At the r2SCAN-L level, NbCo2Cu (Fm-3m, #225) shows an average DOS within approximately ±0.2 eV of the Fermi level of 0.374 states/eV per atom and an average Fermi velocity of 3.347 10⁵ m/s.
According to HSE03, Sr2NiCu3Si2(11-20) (P3m1, #156) (film thickness 8.1 Å) (remark: doubtful: it includes the strain energy of another functional's geometry) has a surface energy σ of 1.03 J m⁻².
At the HSE03 level, a (100) film of Y5P4S (about 9 Å thick ({310} on the underlying cubic axes), with Sc for the outermost Y) shows a work function φ of 3.68 eV.
At the OFR2 level, an In-on-Al substitution (In_Al) in Ca2Al2Se5 (P-3m1, #164) (1 out of 8) shows a theoretical largest energy gap near the Fermi level of 0.825 eV and a theoretical E_gap (HOMO-LUMO) of 0.825 eV.
According to HISS, BaAg2BSe4(1 0 0) (I-42m, #121) (film thickness 13.6 Å) has an average DOS within approximately ±0.2 eV of the Fermi level of 0.286 states/eV per atom.
According to DFT-r2SCAN, a neutral vacancy on the Mo sublattice (V_Mo) (site 1 of 5) in WMo5N3 (P3m1, #156) (pure-element reservoirs, 36-atom supercell) has a formation energy E_f of 2.16 eV.
At the DFT-PBEsol level, a Pb-on-vanadium substitution (Pb_V) in ordered Zr0.5Ti1.5VC3 (C2/m, #12) (1 out of 6) (remark: doubtful: two programs disagree under PBEsol) shows a substitutional energy of 8.15 eV.
At the r2SCAN+SOC level, LaAu2ZnAl (F222, #22) shows a V/N of 20.8 A^3/atom.